Simulation summary

MgBe(SeO4)2 in P-4
functional: AFQMC on cohesion (against r2SCAN)
correction by AFQMC to the cohesive energy: -0.03 eV per atom